DFT results

Crystal  Space group  Theory  Absorption of a small sphere in water (400 to 700 nm) [μm²/μm³]  Absorption of a small sphere in water (700 to 1350 nm) [μm²/μm³]
Pr<sub>8</sub>B<sub>7</sub>Cl<sub>7</sub>  No. 2  DFT-r2SCAN  17  6.9
SrCa2AuN  P4/mmm  DFT-r2SCAN  19  25